Computed values

HfZrSn2Te8 (space group I-4m2)
functional: r²SCAN+SOC
E_f: -0.37 eV/atom

ordered In0.5Ga0.25Al0.25Sb0.5P0.5 (space group P1)
functional: PET-OMat-S+D3(BJ) (machine-learned potential)
E_f: -0.17 eV/atom

BiRbS2 (space group R3m)
functional: PBEsol
E_f: -0.80 eV/atom

CuRuTa (space group I4mm)
functional: RPA@r²SCAN
E_f: -0.18 eV/atom

MgLu2SiO6 (space group I4/m)
functional: PBEsol
E_f: -3.13 eV/atom

BiCsLi4RbSb (space group Pmm2)
functional: SevenNet-l3i5+D3(BJ) (machine-learned potential)
remark: doubtful: it relaxed to a cell whose proportions differ from the given one's by over 8%
E_f: -0.50 eV/atom

Ca2LaNiSr (space group P4/mmm)
functional: r²SCAN+rVV10
remark: doubtful: it includes the strain energy of another functional's geometry
E_f: -0.05 eV/atom

Y4Se3S (space group Pm-3m)
functional: PET-OMAD-S (machine-learned potential)
E_f: -1.92 eV/atom

CoTi5 (space group Cmmm)
functional: AM05
remark: doubtful: it includes the strain energy of another functional's geometry
E_f: -0.11 eV/atom

ordered Pb2CdS1.5Se1.5 (space group C2/m)
functional: r²SCAN+rVV10
remark: doubtful: it includes the strain energy of another functional's geometry
E_f: -0.68 eV/atom

HfNO2Sc (space group I2_12_12_1)
functional: MACE-MPA-0 (machine-learned potential)
E_f: -2.85 eV/atom

Hf3PtZn2 (space group P-3m1)
functional: optB86b-vdW
E_f: -0.43 eV/atom

Ti4Si3C (space group Pm-3m)
functional: PBEsol
E_f: -0.30 eV/atom

CsNaS (space group P-6m2)
functional: PBEsol
E_f: -1.03 eV/atom

In2Al3Sb5 (space group R-3m)
functional: MACE-MPA-0 (machine-learned potential)
E_f: 0.01 eV/atom

Bi2GeS5Sn (space group R3m)
functional: r2SCAN
remark: doubtful: it includes the strain energy of another functional's geometry
E_f: -0.33 eV/atom